Calculated properties

We ran PBEsol on zincblende cobalt mononitride (+1% biaxial strain in the (110) plane) and found that its volume is 9.4 Å3/atom. We ran r2SCAN on Ru2CuAl6 (space group C2/m) (-1.2% uniaxial strain along [100]) and found that its volume is 13.7 Å3/atom. We ran PET-MAD-S 1.6 (machine-learned potential) on TiRh4Zn2Ge (space group P4/mmm) (-1% biaxial strain in the (001) plane) and found that its volume is 13.6 Å3/atom. When MoCo3Si4 (space group R3) (+3% biaxial strain in the (10-10) plane) is calculated with GFN1-xTB (tight binding), the volume is 13.3 Å3/atom. When KBiSTe (space group Cm) is calculated with r2SCAN, the volume is 33.4 Å3/atom. We ran r2SCAN on Hf2Pt2Co2ZnGa (space group P-4m2) (at 1.5 GPa) (remark: doubtful) and found that its volume is 15.0 Å3/atom. We ran r2SCAN on TaNb3W2Mo6 (space group Immm) (at 3 GPa) and found that its volume is 16.2 Å3/atom. We ran GFN1-xTB (tight binding) on In6AsP5 (space group P31m) and found that its volume is 26.9 Å3/atom.